Simulation summary

HgMgS2 (P-4m2, no. 115), +2% biaxial strain in (001), no Poisson relaxation by GGA-PBEsol -> hole eff. mass (directional harmonic avg.) 0.324 mₑ, strain-induced change in total energy 7.303 meV/atom, avg. in-plane stress (+ = tension) 2.349 GPa
FLi, +0.5% axial strain in the [001] direction by r²SCAN (remark: doubtful) -> hole eff. mass (directional harmonic avg.) 2.327 mₑ
HfNiSi (F-43m, no. 216) by PBE+SOC (remark: doubtful) -> hole eff. mass (directional harmonic avg.) 0.665 mₑ
InN3Sc2 (I4/mmm, no. 139) by LDA -> hole eff. mass (directional harmonic avg.) 0.474 mₑ
cubic Li3Sb, shear strain of +5.4% between the [001] and [110] directions by GLLB-SC -> hole eff. mass (directional harmonic avg.) 0.325 mₑ
rutile F2Mg (P4_2/mnm, no. 136), -1% axial strain in the [001] direction by PBEsol+D3 -> hole eff. mass (directional harmonic avg.) 2.977 mₑ, strain-induced change in total energy 0.470 meV/atom, stress along the uniaxial loading direction (positive for tension) -1.377 GPa
CdTe by PBE+D3(BJ) -> hole eff. mass (directional harmonic avg.) 0.147 mₑ; vs observed: hole mass = 0.72 m_e
Al2AsP (P-4m2, no. 115), +2% biaxial strain in (001), no Poisson relaxation by GGA-PBE -> hole eff. mass (directional harmonic avg.) 0.264 mₑ, strain-induced change in total energy 8.955 meV/atom, avg. in-plane stress (+ = tension) 3.101 GPa
Be2CaP2 (P-3m1, no. 164) by LDA -> hole eff. mass (directional harmonic avg.) 0.254 mₑ
wurtzite CSi by r2SCAN+rVV10 -> hole eff. mass (directional harmonic avg.) 0.695 mₑ; vs observed: CSi (α, hexagonal, P63mc): hole mass = 1 m_e
rock-salt SrSe (Fm-3m), -1.6% uniaxial strain along [110] by LDA -> hole eff. mass (directional harmonic avg.) 0.381 mₑ, strain-induced change in total energy 1.643 meV/atom, stress along the uniaxial loading direction (positive for tension) -1.135 GPa
Cu2O (Pn-3m, no. 224), +1% biaxial strain in (001), no Poisson relaxation by GGA-PBEsol -> hole eff. mass (directional harmonic avg.) 0.376 mₑ, strain-induced change in total energy 1.802 meV/atom, avg. in-plane stress (+ = tension) 2.541 GPa; vs observed: unstrained Cu2O (Pn-3m): hole mass = 0.56 m_e
AlN by LDA (VWN) -> hole eff. mass (directional harmonic avg.) 0.669 mₑ
antifluorite Rb2Te (Fm-3m, no. 225) by r²SCAN (remark: doubtful) -> hole eff. mass (directional harmonic avg.) 2.495 mₑ
rock-salt BaTe (Fm-3m), +1.5% uniaxial strain along [110], other dimensions held by LDA -> hole eff. mass (directional harmonic avg.) 0.338 mₑ, strain-induced change in total energy 1.730 meV/atom, stress along the uniaxial loading direction (positive for tension) 0.893 GPa
zinc-blende BP (F-43m, no. 216), shear strain of +1.12% between the [110] and [001] directions by optB88-vdW -> hole eff. mass (directional harmonic avg.) 0.294 mₑ, strain-induced change in total energy 0.808 meV/atom, shearing stress 1.972 GPa
MgSe2Zn (P3m1, no. 156), (0001) biaxial strain, ε = -1.5% by LDA -> hole eff. mass (directional harmonic avg.) 0.332 mₑ, strain-induced change in total energy 3.704 meV/atom, avg. in-plane stress (+ = tension) -1.647 GPa
Br3ClK4 (Pm-3m, no. 221) by r2SCAN+D3(BJ) -> hole eff. mass (directional harmonic avg.) 1.420 mₑ
InAlN2 (R3m) by rSCAN -> hole eff. mass (directional harmonic avg.) 0.421 mₑ
CsH4Rb3 (Pm-3m, no. 221) by GGA-PBEsol -> hole eff. mass (directional harmonic avg.) 0.715 mₑ, shear modulus (VRH average) 8.55 GPa, VRH-averaged elastic modulus E 20.68 GPa, maximum phonon frequency at Γ (simulation cell) 596.7 cm^-1, enthalpy of mixing ΔH_mix from the Fm-3m end members CsH and RbH 9.328 meV/atom, Poisson's ratio (Hill) 0.209
c-AsB, (111) biaxial strain, ε = +2.4% by r²SCAN -> hole eff. mass (directional harmonic avg.) 0.238 mₑ, strain-induced change in total energy 17.50 meV/atom, avg. in-plane stress (+ = tension) 8.178 GPa
Bi2SeTe3Tl2 (Cm, no. 8) by GGA-PBE -> hole eff. mass (directional harmonic avg.) 0.174 mₑ, enthalpy of mixing ΔH_mix from the R-3m end members TlBiSe2 and TlBiTe2 5.263 meV/atom
CsF4K3 (Pm-3m, no. 221) by WC (remark: doubtful) -> hole eff. mass (directional harmonic avg.) 1.322 mₑ
GeSi3 (P3m1, no. 156), -1% axial strain in the [0001] direction by GFN1-xTB (tight binding) -> hole eff. mass (directional harmonic avg.) 0.317 mₑ, strain-induced change in total energy 1.041 meV/atom, stress along the uniaxial loading direction (positive for tension) -1.480 GPa